Calculated properties

r2SCAN meta-GGA run on GaInNa2F6 (R3) finished: field gradient Vzz (In) = 3.30 ×10²¹ V/m², field gradient's asymmetry (In) = 0.00, quadrupole coupling size (In) = 61.7 MHz, highest NQR line (In) = 10.3 MHz, field gradient Vzz (Ga) = 0.87 ×10²¹ V/m², field gradient's asymmetry (Ga) = 0.00
r2SCAN+rVV10 run on ThTlRbBr6 (P-31c) finished: field gradient Vzz (Th) = 4.02 ×10²¹ V/m², field gradient's asymmetry (Th) = 0.00, quadrupole coupling size (Th) = 302 MHz, highest NQR line (Th) = 90.6 MHz, field gradient Vzz (Br) = 8.39 ×10²¹ V/m², field gradient's asymmetry (Br) = 0.58